Computed values

- N* on Rh(111) precovered with 1.3 hfac/nm², 1.57 nm² cell, hfac: hexafluoroacetylacetonate: rev-vdW-DF2 net Bader charge on the adsorbate -0.67 e, work function change on adsorption 0.02 eV, highest harmonic wavenumber of the adsorbate 525 cm-1